Calculated properties

With GGA-PBE, we obtain for monoclinic ordered Mg₀.₅Cd₀.₅Cu₂SiSe₄ [Pm, monoclinic] (remark: doubtful: it includes the strain energy of another functional's geometry) a ΔH_mix relative to MgCu₂SiSe₄ (Pmn21) and CdCu₂SiSe₄ (Pmn21) of 0.254 meV atom⁻¹.